First-principles data

bare GaN(10-10), reaction N2H4(g) → NH2* + NH2* (dissociative adsorption; NH2 goes to the Ga atom and NH2 to the N atom) at two top atoms that face each other across a trough (bare Ga and bare N), 1.32 nm² cell / r2SCAN+rVV10 / R(N-Ga) in the transition-state geometry, new bond 1.98 angstrom / d(N–N) at the TS (bond formed) 1.99 angstrom / TS bond length of the N–N bond that is cleaved 1.96 angstrom / lower bound on the TS imaginary frequency 420 cm⁻¹